Calculated properties

* LuSn2, (001) film, about 8 Å thick, with Y for the outermost Lu: r²SCAN+SOC work function 3.83 eV
* (001)-oriented Al3Ir2Ca2 surface (space group #12), slab thickness = 12.8 Å: r²SCAN+rVV10 work function 3.77 eV
* PbIn2F4, neutral Pb-site vacancy in a sheet, 28-atom simulation cell: DFT-LDA (remark: doubtful) work function 5.20 eV
* (101)-oriented CuIr4 surface (space group #87), slab thickness = 12.8 Å: DFT-LDA work function 5.22 eV
* MgPt2Si2 (space group C2/m), (100) surface, 9.9 Å film: HISS work function 4.33 eV
* ordered TaW4.5Mo0.5, (10-10) slab, ~8 Å slab cut parallel to {211} of the cubic parent structure, with Nb occupying the outermost W sites: HSE12s work function 3.63 eV
* AuCu2Zn, (100) film, about 8 Å thick: HSE06 hybrid DFT work function 4.40 eV
* LaOsGe3 (space group I4mm), (100) surface, 17.7 Å film: rMS-RPBEl work function 3.98 eV
* (101)-oriented Cu4HfY surface (space group #123), slab thickness = 9.3 Å: HSE12s work function 4.18 eV
* (110)-oriented In5Zr4Sc surface (space group #123), slab thickness = 8.8 Å: DFT-LDA work function 4.09 eV
* (001)-oriented Sc4O5 surface (space group #87), slab thickness = 6.5 Å: r2SCAN meta-GGA work function 1.50 eV
* (010)-oriented Cu5Ni surface (space group #38), slab thickness = 3.8 Å: r2SCAN meta-GGA work function 4.51 eV